Computed values

Formula	Case	Functional	Remark	Result
Ti at the coincidence interface of Ir(111) with TiN(001)	one solute atom per 1.02 nm², matched at 16:11 surface cells, rotated by 4.3°, TiN strained by 3.6% and 0.3%	r2SCAN	not checked against measurements; an idealized interface, with no sites tried inside the TiN	segregation energy at the most stable site, relative to a substitutional site in bulk Ir (negative = favorable segregation) -0.18 eV
the aqueous reaction H15FSi10 (SMILES F[SiH]1[SiH]2[SiH2][SiH]3[SiH2][SiH]([SiH2]2)[SiH2][SiH]1[SiH2]3) + S(O)2(OH)(OOH) → H15FOSi10 (SMILES F[SiH]1O[SiH]2[SiH2][SiH]3[SiH2][SiH]([SiH2]2)[SiH2][SiH]1[SiH2]3) + H2SO4	undissociated molecules at 1 mol/L in pure water, no explicit solvent	r2SCAN-D4/SMD//B3LYP-D4	checked against only a few measurements	ΔG_rxn at 25 °C -504.2 kJ mol⁻¹
amorphous In-Ga-Zn-O (In:Ga:Zn = 5:1:3)	O atom (bonded to 3 In and 1 Zn; 3.73 Å from the defect) at interstitial H (charge -1; as a hydroxyl; nearest metals In at 2.3 Å, Zn at 2.5 Å, In at 2.5 Å, In at 2.7 Å and Zn at 3.0 Å)	LAK on r2SCAN geometries	such values missed their lab check; a learned potential made the glass; metals trap two of the electrons, and in HSE06 such forms are almost never as stable as charge +1; includes a lasting rearrangement of the glass	¹⁷O NMR quadrupolar coupling parameter C_Q 4.46 MHz
monoclinic hafnium(IV) oxide	magnesium on the hafnium site adjacent to an oxygen vacancy defect, on O bonded to 3 Hf at 2.08 Å on average, magnetization 0 μB per cell at charge +2 and 1 μB per cell at charge +1	HISS	one charge is never the lowest (negative U); the host also self-traps holes; such values missed their lab check	vertical optical transition energy for hole ionization at q = +2 6.13 eV